Computed values

Within r2SCAN, the bcc W Σ11 (113)[1-10] symmetric tilt grain boundary containing Cl (W substitutional site, 1.4 Å off the boundary plane, 1 solute/1.00 nm²) (remark: this method missed its lab check; the solute relaxes over 1 Å off that site) is found to have a solute segregation energy, referenced to a substitutional site in bulk W (negative values favour segregation) of -2.56 eV.
Within r2SCAN, Ti at the W(001)/TiN(001) coincidence interface (substituting on the most open W site, one solute atom per 0.80 nm², matched at 8:9 surface cells, rotated by 45°, TiN strained by -0.2% and -0.2%) (remark: not checked against measurements; an idealized interface, with no sites tried inside the TiN) is found to have a solute segregation energy, referenced to a substitutional site in bulk W (negative values favour segregation) of 0.30 eV.